When CoAsTe (P2_13, #198) is calculated with PBEsol, the volume per atom is 17.3 Å3/atom.
We ran HSE06 on ordered Sr1.5Ca0.5PtCuAl4 (Cm, #8) and found that its volume per atom is 21.5 Å3/atom.
When Rb4IrO4 (C2/m, #12) is calculated with MACE-MPA-0+D3(BJ) (machine-learned potential), the volume per atom is 21.4 Å3/atom.
When Cs4H3Br (Pmmm, #47) is calculated with PBEsol, the volume per atom is 36.3 Å3/atom.
When Ca3NiAl3Si2 (P-62m, #189) is calculated with PBEsol, the volume per atom is 19.1 Å3/atom.
We ran rev-vdW-DF2 on In2TeS4 (C2/m, #12) and found that its volume per atom is 25.8 Å3/atom.
When SrY4Rh5 (P4/mmm, #123) is calculated with PBEsol, the volume per atom is 20.0 Å3/atom.
We ran PET-OMat-S (machine-learned potential) on HfIr3Ge4 (Pm, #6) and found that its volume per atom is 17.0 Å3/atom.
When cubic double perovskite Cs2KInCl6 is calculated with PET-OMat-S (machine-learned potential), the volume per atom is 34.7 Å3/atom.
We ran PBEsol on ZrAg2 (I4/mmm, #139) and found that its volume per atom is 18.3 Å3/atom.
When RuAsS (P2_1, #4) is calculated with HSE06, the volume per atom is 15.9 Å3/atom.
When Ga13C2 (R-3m, #166) is calculated with optB88-vdW, the volume per atom is 20.5 Å3/atom.
We ran PBEsol on La3ZnIn2 (P-3m1, #164) and found that its volume per atom is 28.3 Å3/atom.
When Ag4CoIr3Te8 (R-3m, #166) is calculated with PBEsol, the volume per atom is 26.3 Å3/atom.
We ran SevenNet-0 (machine-learned potential) on NaHf2ZrO6 (Cm) and found that its volume per atom is 12.9 Å3/atom.
When MnSnNi6 (Fm-3m, #225) is calculated with OFR2, the volume per atom is 11.7 Å3/atom.
We ran rSCAN on Au2AsPO8 (P-4) and found that its volume per atom is 13.0 Å3/atom.
When Sc6As5Se (C2/m, #12) is calculated with HISS, the volume per atom is 20.3 Å3/atom.
We ran PET-MAD-S 1.6 (machine-learned potential) on ScAl2 (P6_3/mmc, #194) and found that its volume per atom is 17.8 Å3/atom.
We ran rigid-ion Morse (force field) on ordered ZnZr0.5Ti1.5O5 (Cm, #8) and found that its volume per atom is 12.1 Å3/atom.
We ran r2SCAN on Hf4Fe (I4/m, #87) and found that its volume per atom is 19.6 Å3/atom.
When MgCu2SiSe3Te (Cm, #8) is calculated with PET-OMat-S (machine-learned potential), the volume per atom is 23.8 Å3/atom.
We ran HSE06 on RbNaCuSb (P2_1/m, #11) and found that its volume per atom is 30.0 Å3/atom.
We ran PBEsol on Zr4Ag (I4/m, #87) and found that its volume per atom is 20.9 Å3/atom.